First-principles data

Li5Mg2Bi3 [Imm2]
functional: HSE06
volume per atom: 22.9 A^3/atom